Computed values

MnTe (Cmcm, orthorhombic), I_Te center, 1/16 substitution by PBEsol -> mean density of states in a window of roughly ±0.4 eV centred on EF 0.606 states/eV per atom, M_tot per cell 0.000 μ_B, highest spin magnetic moment among all atomic sites 3.748 μ_B